TlCuPu2S4 in Cmcm by r2SCAN => electron DOS effective mass 5.5 m0, effective density of states in the conduction band at 300 K 3.3e+20 cm⁻³, energy difference from the first conduction band to the next with the same spin 0.00 eV, hole mass 3.0 m0, valence-band density-of-states effective mass 2.9 m0, effective density of states at the valence band edge at 300 K 1.2e+20 cm⁻³
12H-Ba$_{6}$Mn$_{2}$Na$_{2}$O$_{17}$Ru$_{2}$ by r2SCAN+U => average atomic basin volume of sodium from Bader analysis 7.3 Å3, average atomic basin volume of barium from Bader analysis 23.4 Å3, average atomic basin volume of manganese from Bader analysis 7.6 Å3, average atomic basin volume of ruthenium from Bader analysis 9.6 Å3, average atomic basin volume of oxygen from Bader analysis 14.5 Å3
AgF$_{6}$PdRh in P4$_{2}$nm by r2SCAN => number of 2p electrons per fluorine atom in filled states 5.6, normalized first moment of the occupied F 2p projected density of states about the VBM -4.97 eV
AgAu$_{4}$Ga$_{3}$Sr$_{2}$ in P-4m2 by r2SCAN (remark: metallic, and in good metals electrons carry most of the heat) => K/G 4.87, longitudinal acoustic velocity 3.15 km/s, transverse elastic wave velocity v$_{t}$ 1.27 km/s, mean sound speed 1.43 km/s, Debye temperature 153 K, κ$_{L}$,min 0.40 W m-1 K-1
Mn$_{3}$Mo$_{13}$ in Amm2 by r2SCAN => formation enthalpy 0.1 eV per atom
Ru$_{4}$Si$_{3}$Ti in Pmmm by HSE06 => calculated band gap 0.0 eV
Ag4ZnIn in C2/m by r2SCAN => number of 5p electrons per indium atom in filled states 2.9, band center ε_5p − E$_{F}$ of occupied In states -3.32 eV
AsIrS in Pca2$_{1}$ by r2SCAN => electron effective mass m$_{e}$* along the c direction 0.65 m0, electron effective mass along the b axis 0.66 m0, m$_{e}$*[100] 0.72 m0
BaMnPr$_{2}$S$_{5}$ in I4/mcm by HSE06 (remark: 4f levels left out) => calculated E$_{g}$^dir 2.11 eV
CoF$_{6}$FrNi in Imma by r2SCAN+U => mean Bader effective charge Q$_{B}$ of Fr 0.96 e, mean Bader effective charge Q$_{B}$ of Ni 1.53 e, mean Bader effective charge Q$_{B}$ of Co 2.00 e, mean Bader effective charge Q$_{B}$ of F -0.75 e
Mg$_{4}$YZn in Pmma by r2SCAN => Mg–Zn nearest-neighbor distance 2.66 Å, Y–Zn nearest-neighbor distance 2.96 Å, Mg–Mg nearest-neighbor distance 3.03 Å
AgF$_{6}$Mn in P-1 by r2SCAN+U => average atomic basin volume of silver from Bader analysis 15.0 Å3, average atomic basin volume of manganese from Bader analysis 6.2 Å3, average atomic basin volume of fluorine from Bader analysis 13.4 Å3